DFT results

SnGa4Sb2Se (space group I-42m, #121); r2SCAN+rVV10; B_0: 53 GPa
SnVTa (space group I4mm, #107); r2SCAN meta-GGA; V spin moment magnitude (with SOC): 0.23 Bohr magnetons
Ti5Sb3P (space group P63/mcm); r2SCAN meta-GGA; Bader partial charge averaged over Ti sites: 1.16 e; Bader partial charge averaged over Sb sites: -1.45 e; Bader partial charge averaged over P sites: -1.46 e
GaMn4CuSe8 (space group F-43m, #216); r2SCAN+SOC; Cu orbital magnetic moment (spin quantization axis along a): 0.011 Bohr magnetons; Mn orbital magnetic moment (spin quantization axis along a): 0.015 Bohr magnetons
Ni2Mg2Ca3As4 (space group P-3m1, #164); r2SCAN meta-GGA; current spin polarization: -14 %
GeN2Br2 (space group C2/m); r2SCAN+rVV10; calculated smallest direct gap: 3.07 eV
C14H12O8SZn (space group P2/c); r2SCAN+rVV10; b-axis hole mass m_h,b: 2.1 m0
Zn8Pd3 (space group C2/m, #12); r2SCAN meta-GGA; Bader partial charge averaged over Pd sites: -0.66 e; Bader partial charge averaged over Zn sites: 0.25 e
Ga3CuBa (space group Cmcm, #63); r2SCAN meta-GGA (remark: metallic, and in good metals electrons carry most of the heat); B/G: 1.90; longitudinal acoustic velocity: 3.96 km s⁻¹; transverse sound velocity: 2.20 km s⁻¹; average sound velocity: 2.45 km s⁻¹; T_Debye: 264 K; κ_L,min: 0.61 W/(m·K)
TcMg2NaN4 (space group Pmn2_1, #31); r2SCAN meta-GGA; calculated smallest direct gap: 2.35 eV
Rh4MgSc3 (space group R-3m, #166); r2SCAN meta-GGA; unscreened Drude plasma energy: 4.99 eV; lowest plasmon frequency: 10.47 eV; −ε_1/ε_2 at 633 nm: 0.53; solar absorptance α_s (opaque): 40 %; luminous transmittance of a 10 nm thick film: 40 %; hyperbolic spectral bandwidth Δ(ħω): 0.00 eV
SnAl2Ag2S6 (space group C2/m, #12); r2SCAN shifted to the HSE06 gap; n(0): 2.42; ε_∞: 5.86; real part of the complex refractive index at 589 nm: 2.56; long-wavelength birefringence: 0.084; refractive-index anisotropy at 589 nm: 0.080; lowest photon energy with direct absorption coefficient α_dir ≥ 1 μm⁻¹: 3.04 eV
Mg2NaCs2H7 (space group I4/mmm, #139); r2SCAN+rVV10 shifted to the HSE06 gap; n(0): 1.85; ε_∞: 3.41; real part of the complex refractive index at 589 nm: 1.90; long-wavelength birefringence: 0.022; refractive-index anisotropy at 589 nm: 0.024; reciprocal dispersive power: 22
Al2BiTe4 (space group I4/m, #87); HSE06 hybrid DFT; maximum absolute local magnetic moment on Bi (atomic-sphere integration): 0.45 Bohr magnetons
GaZn2CoSr (space group P4/mmm, #123); r2SCAN meta-GGA; V/N: 19.8 Å³ per atom
NbCrLi4O6 (space group C2, #5); r2SCAN+U; enthalpy of formation: -2.59 eV per atom
Np3CeCs4Se8 (space group R-3m, #166); r2SCAN+rVV10; distance between the nearest neptunium and selenium atoms: 2.97 Å; distance between the nearest cerium and selenium atoms: 2.99 Å; distance between the nearest cesium and selenium atoms: 3.59 Å
Al4Pd3MgLa2 (space group P-4m2, #115); r2SCAN meta-GGA; hyperbolic spectral bandwidth Δ(ħω): 0.00 eV; average interband dielectric loss factor ε″ over the 800–2500 nm band: 37
MnCa2SrBr8 (space group P2/m, #10); r2SCAN+U+rVV10 shifted to the HSE06 gap; lowest photon energy with direct absorption coefficient α_dir ≥ 1 μm⁻¹: 5.39 eV; calculated E_onset − E_g: 0.24 eV; lowest photon energy with direct absorption coefficient α_dir ≥ 10 μm⁻¹: 5.71 eV; α_dir(589 nm): 0.00 per μm; ideal solar cell efficiency for a 0.5 μm thick absorber with direct absorption only: 0.0 %
ZnCu2Sr5 (space group I4/mcm, #140); r2SCAN meta-GGA; magnetic moment at the Zn site: 0.19 Bohr magnetons
C10H18N2O3 (space group P2_1, #4); r2SCAN+rVV10 shifted to the HSE06 gap; n(589 nm) at 5° from the a axis: 1.58; refractive index at 589 nm nearly normal to the ab plane: 1.59; RI at 589 nm (along b): 1.60
Sr(OH)Br (space group C2/m); r2SCAN meta-GGA; energy separation ΔE to the next valence band: 0.09 eV
CoAu3(NH3)6(CN)6·2H2O (space group P-1, #2); r2SCAN+rVV10; calculated band gap E_g: 2.69 eV
metavariscite (AlPO4·2H2O); r2SCAN meta-GGA; electron density-of-states effective mass: 0.51 m0; conduction band effective density of states N_c at 300 K: 9e+18 cm^-3; energy offset of the second conduction band from the first: 1.54 eV; hole eff. mass: 3.1 m0; m_h* (DOS): 4.4 m0; hole effective density of states (Nv) at 300 K: 2.3e+20 cm^-3